DFT results

LaS4Sc3 (Pm-3m, cubic), (001) in-plane biaxial strain of -1.5% / MACE-MPA-0 (machine-learned potential) / lowest q = 0 optical phonon frequency ν_opt (minus sign if imaginary) 58.03 cm-1
Ag6AuCu2Sn3 (C2/m, monoclinic) / SOGGA / computed VBM–CBM gap 0.00 eV
Hf2Mo2V (R-3m, rhombohedral) / PET-OMAD-S (machine-learned potential) / average volume per atom 16.8 Å³/atom
AgInZr2 (Pmm2, orthorhombic) / LDA / average volume per atom 19.7 Å³/atom
Ge2Hg2Sr (I4/mmm, tetragonal), fixed SrHg2In2 cell / r2SCAN / mean nearest-neighbour distance 3.024 Å / ⟨d⟩ from the Ge site to its 8 NNs 3.067 Å
CaCoGe2Mn (I-4m2, tetragonal) / PET-OMat-S (machine-learned potential) / B0 86 GPa
B1 InN / PBEsol+SOC / electronic density of states near the Fermi level (within about 0.4 eV) 0.170 states/eV per atom
F4La4S3Se (Fmm2, orthorhombic) / PBEsol / hole conductivity effective mass (directional harmonic mean) 0.542 m₀ / Hill-averaged shear modulus GH 42.94 GPa / Young's modulus (Voigt–Reuss–Hill average) 111.7 GPa / highest zone-center phonon frequency of the computed cell 366.6 cm-1 / mixing enthalpy with respect to P-6m2 LaSF and P-6m2 LaSeF 4.823 meV atom⁻¹ / Poisson's ratio (Voigt–Reuss–Hill average) 0.301